* amorphous In-Zn mixed oxide with a molar In-to-Zn ratio of 2:1, In atom (bonded to 6 O; to 5 O without the defect; 3.36 Å from the defect) at interstitial H (charge +1; as a hydroxyl; nearest metals Zn at 2.4 Å, In at 2.6 Å, In at 2.8 Å, In at 2.8 Å and In at 3.4 Å): LAK on r2SCAN geometries (remark: such values missed their lab check, which had only other elements; a learned potential made the glass; includes a lasting rearrangement of the glass; the sign means little, as η is near 1) ¹¹⁵In nuclear quadrupole coupling constant (C_Q) 213 MHz
* amorphous In-Zn mixed oxide with a molar In-to-Zn ratio of 5:1, In atom (bonded to 6 O at 2.09 to 2.33 Å), non-defective cell, melt-quench realization 6: DFT-r2SCAN (remark: such values missed their lab check, which had only other elements; a learned potential made the glass; the sign means little, as η is near 1) ¹¹⁵In nuclear quadrupole coupling constant (C_Q) 180 MHz, ηQ 0.95